Simulation summary

compound, theory, equilibrium charge state at midgap [e], most positive stable charge state [e], "stable charge state, min. [e]"
Se-substitutional Ni in freestanding ML 2H-MoSe₂, HSE06 hybrid DFT, 0.00, 1, -1